Computed values

When SrIrZn₂ [R3m, rhombohedral] (-4.5% (0001) biaxial strain) is calculated with SG4, the lowest optical phonon at the zone centre (negative if imaginary) is 33.94 cm⁻¹.

When AlBP₂ [Pmn2₁, orthorhombic] (+0.8% axial strain in the [001] direction) is calculated with MACE-MPA-0 (machine-learned potential), the volume is 15.8 Å³/atom.